DFT results

compound & space group & method & net magnetic moment [μB/atom] \\
\hline
BeAl$_4$S$_7$ & C2/m & r2SCAN meta-GGA & 0.0 \\